First-principles data

Calculations on BL VSe2Br2 with r²SCAN+rVV10 yield a normal stiffness of 43.0 GPa/nm, a shear stiffness of 10.6 GPa/nm and a gap between the layers' outermost nuclei of 2.46 Å. Calculations on the La2GeI2 bilayer (space group No. 166) with r²SCAN+rVV10 (remark: this method failed a lab check: normal stiffness) yield a normal stiffness of 30.0 GPa/nm. With r²SCAN+rVV10, we obtain for BL GaGeS a normal stiffness of 45.2 GPa/nm, a shear stiffness of 14.5 GPa/nm and a gap between the layers' outermost nuclei of 3.13 Å. With r²SCAN+rVV10, we obtain for BL Ti2PTe2 a normal stiffness of 47.8 GPa/nm, a shear stiffness of 15.6 GPa/nm and a gap between the layers' outermost nuclei of 3.43 Å.